We ran HSE06@PBE on O6 Pb2 Sn1 Zr1 [Pmm2] and found that its computed band gap is 3.48 eV. We ran MACE-MPA-0 (machine-learned potential) on Mo1 O8 Ta1 V1 [Cm] (biaxially strained by -0.75% in the (010) plane) and found that its volume is 13.8 A^3/atom.